| Crystal | Case | Method | Remark | ⁷¹Ga C_Q [MHz] | EFG asymmetry parameter η |
|---|---|---|---|---|---|
| InGaZnO4 in the amorphous state | Ga atom (bonded to 4 O; 3.01 Å from the defect) at an O vacancy (charge +2; the missing O was bonded to 2 In and 2 Zn; nearest metals Zn at 2.2 Å, In at 2.4 Å, In at 2.4 Å, Ga at 3.0 Å and Zn at 3.5 Å) | DFT (r2SCAN) | such values missed their lab check; a learned potential made the glass; includes a lasting rearrangement of the glass | -11.4 | 0.41 |